Simulation summary

| compound | symmetry | theory | result |
|---|---|---|---|
| Tl3TaSe2S2 | Fmm2 | r2SCAN shifted to the HSE06 gap + spin-orbit coupling | RI (long-wavelength limit) 2.75; ε_∞ 7.54; real refractive index (589 nm) 3.09; optical anisotropy Δn in the long-wavelength limit 0.017; Δn at 589 nm 0.037; absorption threshold for vertical transitions at α = 1 μm⁻¹ 2.49 eV |
| KBi(IO3)3(OH) | P-1 | r2SCAN shifted to the HSE06 gap + spin-orbit coupling | RI (long-wavelength limit) 2.03; ε_∞ 4.13; real refractive index (589 nm) 2.10; optical anisotropy Δn in the long-wavelength limit 0.156; Δn at 589 nm 0.175; reciprocal dispersive power 20 |